Calculated properties

compound & space group & system & functional & remark & result \\
\hline
ZrSnPtS6 & Cm, No. 8 & V_Sn (q = 0), 36-atom simulation cell & hybrid DFT (HSE06) & - & calculated width of the largest electronic gap close to E_F 1.180 eV; calculated E_LUMO − E_HOMO 1.180 eV \\
Cd7S5Se2 & I-4m2 & neutral Cd vacancy (site 1 of 4), 28-atom cell, from the pure elements & DFT (LDA) & doubtful: it includes the strain energy of another functional's geometry & ΔE_f 3.93 eV \\